Calculated properties

With r2SCAN meta-GGA, we obtain for an O atom (bonded to 3 Ga at 1.83 to 1.98 Å) in amorphous Ga-Zn oxide (Ga:Zn = 2:1) (defect-free, quenched sample 8) (remark: such values missed their lab check; a learned potential made the glass) a ¹⁷O quadrupole coupling C_Q (eQV_zz/h) of 4.40 MHz and an electric field gradient asymmetry parameter of 0.73.